Simulation summary

silicon dangling bond back-bonded to three oxygen atoms near the interface of SiO<sub>2</sub> with Si<sub>0.75</sub>Ge<sub>0.25</sub>(001) coherently strained to Si, 3.6 Å into the amorphous SiO2 from interface 2 by HISS (remark: one site in one model; the same calculation in HSE06 missed its lab check) => transition level above valence band of Si0.75Ge0.25 (+1/0) 0.01 eV
V_Si near the interface of a pseudomorphic Si<sub>0.75</sub>Ge<sub>0.25</sub> epilayer on Si(001), 3.4 Å into the Si from interface 1, at a site bonded to 4 Si by TASK (remark: one site in one model; the same calculation in HSE06 missed its lab check) => transition level above valence band of Si0.75Ge0.25 (-1/-2) 0.42 eV
Si vacancy near the interface of HfO2/SiO2 on Si0.75Ge0.25(001) strained to Si, 1.7 Å into the Si0.75Ge0.25 from interface 1, the upper (001) face of Si0.75Ge0.25 against SiO2, at a site bonded to 1 Ge + 3 Si by HISS (remark: one site in one model; one charge is only metastable; a nearby site is lower; a lower state of another sort isn't counted; includes a wider rearrangement of the stack; not converged with the cell's size; the same calculation in HSE06 missed its lab check) => transition level above valence band of Si0.75Ge0.25 (-1/-2) 1.22 eV